Simulation summary

HSE06 ΔSCF predicts that an O atom (bonded to 1 Si at 1.66 Å and 1 P at 1.66 Å with an angle of 148°; bonded to the added P; 0.1 Å into the Si from the Si/SiO2 interface at the channel's upper face) at a Si dangling bond (backed by two Si and one O) with P in place of the Si (charge 0; 0.5 Å into the Si from the Si/SiO2 interface at the channel's upper face) in a stack of HfO2/SiO2 on Si(001) (remark: atoms' shifts narrowly missed their lab check; one small model of the interface; includes this model's interface dipole) has an O 1s binding energy shift with respect to the average peak position within the amorphous SiO2 on top of the channel without the defect of -0.91 eV.

r2SCAN molecular dynamics gives one impact of a neutral 25 eV Ar atom on Cl-terminated Si0.5Ge0.5(100)-(2×1) (one Cl per dimer atom) (normal impact, in-plane distance from the aim point 1.58 Å for Cl (height 1.9 Å) and 1.82 Å for Si (depth 2.5 Å), sample at 0 K, depths referenced to the topmost host atom, negative outward) (remark: the total energy wasn't well conserved; one trajectory, not a mean) an instantaneous slab kinetic energy (t = 1.2 fs) of 0.00 eV, an instantaneous slab kinetic energy (t = 7.1 fs) of 0.00 eV, an instantaneous slab kinetic energy (t = 13 fs) of 0.01 eV, an instantaneous slab kinetic energy (t = 19.1 fs) of 0.15 eV, an instantaneous slab kinetic energy (t = 24.4 fs) of 1.01 eV and an instantaneous slab kinetic energy (t = 25.8 fs) of 1.46 eV.